Simulation summary

Y5Pb3 (P6_3/mcm) by r2SCAN → mass density 7.52 g/cm3, energy relative to the most stable decomposition products -73 meV/atom, E_coh per atom 4.38 eV per atom, DOS at EF 0.50 per eV per atom
Os2CuSnSb4 (I-42m) by r2SCAN → mass density 7.84 g/cm3, energy relative to the most stable decomposition products 587 meV/atom, E_coh per atom 3.66 eV per atom, DOS at EF 0.72 per eV per atom
CoNbO4 (C2/m) by r2SCAN+U → mass density 5.08 g/cm3, energy relative to the most stable decomposition products 48 meV/atom
Sc2ZrSi2 (P4/mbm) by r2SCAN → mass density 4.11 g/cm3, energy relative to the most stable decomposition products 110 meV/atom, E_coh per atom 5.37 eV per atom, DOS at EF 0.72 per eV per atom
Ba4Bi4Te4S7 (C2/m) by r2SCAN+rVV10 → mass density 5.87 g/cm3, energy relative to the most stable decomposition products 62 meV/atom, E_coh per atom 3.85 eV per atom, DOS at EF 0.09 per eV per atom
Cs3SnF5 (I4cm) by r2SCAN → mass density 4.51 g/cm3, energy relative to the most stable decomposition products 30 meV/atom, E_coh per atom 3.83 eV per atom
MgIrGa (I4mm) by r2SCAN → mass density 10.47 g/cm3, E_coh per atom 4.34 eV per atom, DOS at EF 0.33 per eV per atom
sodium orthogermanate (P1), ISPIN = 1 by r2SCAN → mass density 2.92 g/cm3, E_coh per atom 3.97 eV per atom
Rb3As7 (P-1) by r2SCAN+rVV10 → mass density 3.76 g/cm3, E_coh per atom 2.84 eV per atom
AgCoS2 (P63/mmc) by r2SCAN+rVV10 → mass density 5.67 g/cm3, energy relative to the most stable decomposition products -29 meV/atom, E_coh per atom 3.99 eV per atom
RbKLi2Cl4 (I-4) by r2SCAN+rVV10 → mass density 2.30 g/cm3, energy relative to the most stable decomposition products 46 meV/atom, E_coh per atom 3.44 eV per atom
Rb2AgVS4 (Fddd) by r2SCAN+rVV10 → mass density 3.46 g/cm3, energy relative to the most stable decomposition products -29 meV/atom, E_coh per atom 3.88 eV per atom
lithium orthothiogermanate (I-42m) by r2SCAN → mass density 2.09 g/cm3, E_coh per atom 3.59 eV per atom [measured: Li4GeS4 (orthorhombic, Pnma): density 2.248 g/cm³ (X-ray density)]
KCd4P3 (R-3m) by r2SCAN → mass density 4.92 g/cm3, E_coh per atom 2.22 eV per atom
ScBeSiP (P4/nmm) by r2SCAN → mass density 3.21 g/cm3, energy relative to the most stable decomposition products 166 meV/atom, E_coh per atom 4.65 eV per atom, DOS at EF 0.14 per eV per atom
K2TiF5 (Pmmm) by r2SCAN+U → mass density 2.57 g/cm3, energy relative to the most stable decomposition products 49 meV/atom
Cs2FeAuCl6 (I4/mmm) by r2SCAN+rVV10 → mass density 4.49 g/cm3, energy relative to the most stable decomposition products 76 meV/atom, E_coh per atom 3.32 eV per atom
dimagnesium silicide (Cmcm) by PBE → mass density 2.20 g/cm3, energy relative to the most stable decomposition products 211 meV/atom, E_coh per atom 2.47 eV per atom, DOS at EF 0.43 per eV per atom [measured: Mg2Si (Fm-3m): density 1.99 g/cm³ (300 K)]
Cs3Pr2Te5 (Pmm2) by PBE → mass density 4.84 g/cm3, energy relative to the most stable decomposition products 22 meV/atom
TaNbAs (P-3m1) by PBE → mass density 10.73 g/cm3, energy relative to the most stable decomposition products 318 meV/atom, E_coh per atom 6.20 eV per atom, DOS at EF 1.12 per eV per atom
Li7Fe6O13 (R-3) by r2SCAN+U → mass density 4.23 g/cm3, energy relative to the most stable decomposition products 52 meV/atom
Li4P4O8N4H4·4H2O (P-1) by r2SCAN → mass density 1.99 g/cm3, energy relative to the most stable decomposition products 64 meV/atom, E_coh per atom 4.30 eV per atom
CsInSe2 (Immm) by r2SCAN+rVV10 → mass density 4.90 g/cm3, E_coh per atom 3.33 eV per atom
TlAlSi2O6 (I4/mcm) by r2SCAN+rVV10 → mass density 3.92 g/cm3, energy relative to the most stable decomposition products 391 meV/atom, E_coh per atom 5.73 eV per atom